{"compound": "Zr2SbO2", "space_group": "No. 69", "method": "DFT (PBEsol)", "remark": "doubtful: it relaxed to a cell whose proportions differ from the given one's by over 8%", "density of states within about 0.4 eV of the Fermi level [states/eV per atom]": 0.306}
{"compound": "Cu5Al4", "space_group": "No. 139", "system": "(110) face, film 5.6 angstroms in thickness", "method": "HSE06 hybrid DFT", "remark": "doubtful: it includes the strain energy of another functional's geometry", "surface energy [J/m2]": 1.40}
{"compound": "AgZnAsO4", "space_group": "I-4", "system": "(100) surface, 12.4 Å film", "method": "HISS+SOC", "electron affinity [eV]": 4.69}
{"compound": "Sr2Cu3Ga4Ge", "space_group": "No. 115", "method": "DFT (PBEsol)", "density of states within about 0.4 eV of the Fermi level [states/eV per atom]": 0.394}
{"compound": "AuAl2", "system": "(311) thin film, approximately 13 Å thick, with In on the outermost Al sites", "method": "DFT (PBEsol)", "mean distance to the nearest neighbour [Å]": 2.588, "height between the outermost atoms [Å]": 12.44, "distance from a replaced site to the nearest atom of the rest of the film [Å]": 2.743}
{"compound": "Li2ScMnSe4", "space_group": "No. 10", "system": "substitutional As impurity at the Se site (AsSe) (next to 3 Li, 2 Mn and 1 Sc), 1 in every 16 substituted", "method": "r2SCAN meta-GGA", "density of states within about 0.4 eV of the Fermi level [states/eV per atom]": 0.203, "spin polarisation near the Fermi level [%]": 85.54, "net spin moment of the cell [μB]": 15, "largest spin moment on one atom [μB]": 4.043}
{"compound": "HfZrTi2N4", "space_group": "P4mm", "system": "(110) surface, 11.0 Å film", "method": "DFT-LDA", "remark": "doubtful: it includes the strain energy of another functional's geometry", "surface energy [J/m2]": 1.67}
{"compound": "MgCdZn2Se4", "space_group": "No. 25", "system": "substitutional Be impurity at the Mg site (BeMg), 1 in every 4 substituted", "method": "r2SCAN meta-GGA", "lattice constant a [Å]": 4.094, "lattice constant b [Å]": 4.097, "lattice constant c [Å]": 11.64, "mean distance from the doped site to its 4 nearest neighbours [Å]": 2.287, "change in volume per atom [%]": -2.531}
{"compound": "ZnIn2GeO6", "space_group": "No. 146", "system": "substitutional Mg impurity at the In site (MgIn) (site 1 of 2), 1 in every 8 substituted", "method": "r2SCAN meta-GGA", "lattice constant a [Å]": 5.245, "lattice constant c [Å]": 13.92, "mean distance from the doped site to its 6 nearest neighbours [Å]": 2.107, "change in volume per atom [%]": -1.174}
{"compound": "WPt5Zn4", "space_group": "No. 123", "system": "(110) face, film 3.9 angstroms in thickness", "method": "DFT (PBEsol)", "density of states within about 0.2 eV of the Fermi level [states/eV per atom]": 0.638}
{"compound": "SrAgBi", "space_group": "No. 216", "system": "(110) face, film 10.0 angstroms in thickness", "method": "HISS+SOC", "ionization energy [eV]": 3.82}
{"compound": "Zr2Ag3", "space_group": "No. 139", "system": "(110) face, film 7.1 angstroms in thickness", "method": "v2-sregTM", "density of states within about 0.2 eV of the Fermi level [states/eV per atom]": 0.966}
{"compound": "MoSi2-type Ti2Pd", "space_group": "No. 139", "system": "substitutional Rh impurity at the Pd site (RhPd), 1 in every 9 substituted", "method": "HSE06 hybrid DFT", "density of states within about 0.4 eV of the Fermi level [states/eV per atom]": 0.509}
{"compound": "Ru2Cu3Pt5Al4", "space_group": "Amm2", "method": "r2SCAN meta-GGA", "volume [Å³/atom]": 14.1}
{"compound": "Al2PN", "space_group": "No. 8", "method": "PET-MAD-S 1.6 (machine-learned potential)", "volume [Å³/atom]": 14.7}
{"compound": "BaIr2PdGa4", "space_group": "No. 166", "system": "(11-20) face, film 4.3 angstroms in thickness", "method": "HSE06 hybrid DFT", "work function [eV]": 3.34}
{"compound": "NiGeP3", "space_group": "No. 9", "system": "(010) face, film 10.6 angstroms in thickness", "method": "PET-OMat-S (machine-learned potential)", "surface energy [J/m2]": 0.74}
{"compound": "MgSb2F8", "space_group": "C2/m", "system": "sheet, 2 layers", "method": "r2SCAN+D3(BJ)", "mean electron mass [m_e]": 1.90}
{"compound": "CdZn3Se3Te", "space_group": "No. 160", "method": "HSE06 hybrid DFT", "mean electron mass [m_e]": 0.12}
{"compound": "CoPd3", "space_group": "No. 139", "system": "(100) face, film 5.7 angstroms in thickness", "method": "HSE06 hybrid DFT", "work function [eV]": 4.75}
{"compound": "AgCd2AlSe4", "space_group": "I-42m", "method": "DFT (PBEsol)", "remark": "without LO-TO splitting", "top optical phonon [cm-1]": 341}
{"compound": "CaPbMo2O8", "space_group": "No. 82", "method": "DFT (PBEsol)", "hole mass (harmonic mean over directions) [m_e]": 1.859, "shear modulus (Hill average) [GPa]": 31.32, "Young's modulus (Hill average) [GPa]": 82.81, "highest zone-centre vibration of the computed cell [cm⁻¹]": 855.4, "energy of mixing from CaMoO4 and PbMoO4 in the I41/a structure [meV/atom]": 8.949, "Poisson's ratio (Hill average)": 0.322}
{"compound": "Mg3Y3Pd2Au", "space_group": "No. 189", "system": "(10-10) face, film 6.4 angstroms in thickness", "method": "mBEEF", "work function [eV]": 3.16}
{"compound": "Al3PSb2", "space_group": "Pm", "system": "Sn substituting for Sb (site 4 of 4), 1 in 16", "method": "AM05", "calculated widest gap near the Fermi level [eV]": 0.513, "calculated gap between filled and empty levels [eV]": 0.000}